Calculated properties

According to MS1, TiV2NiSi2 (R-3m, rhombohedral) (remark: doubtful: the average over energy may be far from the value at the Fermi level itself, and can even change the other way) has a density of states within about 0.2 eV of the Fermi energy of 0.744 states/eV per atom.

At the LDA level, PdPt5Ge3 (Amm2, orthorhombic) shows a density of states within about 0.2 eV of the Fermi energy of 0.206 states/eV per atom.

According to r2SCAN, InTe (Fm-3m, cubic) has a density of states within about 0.2 eV of the Fermi energy of 0.472 states/eV per atom and an average band velocity magnitude at EF of 9.632 10⁵ m/s.

At the HSE06 level, NiPt5Zn4 (P4/mmm, tetragonal) shows a density of states within about 0.2 eV of the Fermi energy of 0.208 states/eV per atom, a degree of spin polarisation around EF of -8.89 % and a maximum local spin moment of 1.383 μ_B.

At the r2SCAN level, MgCu2O3 (Cmmm, orthorhombic) shows a density of states within about 0.2 eV of the Fermi energy of 0.363 states/eV per atom.

At the HSE06 level, Cd2LaInSi (I4mm, tetragonal) (keeping the Mg2LaInSi lattice) shows a density of states within about 0.2 eV of the Fermi energy of 0.446 states/eV per atom.

At the PBEsol+D3(BJ) level, CdSnBi2 (Fm-3m) (at 1.5 GPa) shows a density of states within about 0.2 eV of the Fermi energy of 0.568 states/eV per atom and an average band velocity magnitude at EF of 8.776 10⁵ m/s.

At the r2SCAN level, AlAgF6 (R-3) (remark: doubtful: a missing or small moment may come from starting with too little spin, or none) shows a density of states within about 0.2 eV of the Fermi energy of 1.315 states/eV per atom.